DFT results

Within HSE06 on r2SCAN geometries, an O atom (neighbours Zn at 1.89 Å (which has 3 O), In at 2.04 Å (6 O), In at 2.13 Å (5 O); 3.41 Å from the defect) at an O vacancy holding one H (charge 0; as H on metal; the missing O was bonded to 1 In, 1 Ga and 1 Zn; nearest metals In at 1.9 Å, Zn at 2.0 Å, Ga at 2.3 Å, In at 2.8 Å and In at 3.5 Å) in InGaZnO4 (amorphous) (remark: a learned potential made the glass; it may ionize in a larger cell; this form is never the stable one in HSE06) is found to have an atomic s spin population ρs in the PAW sphere of 0.007 electrons and a p-electron spin moment of the atom within its PAW sphere of 0.036 electrons.